Computed values

crystal & symmetry & theory & result & measured \\
\hline
ZnTe & F-43m, cubic & r2SCAN+D4 & formation energy per atom -0.55 eV/atom & formation enthalpy -120 kJ/mol (cubic) \\
KOs2O6 & Fd-3m & revPBE+D3 & m_spin(Os) 0.00 μB & - \\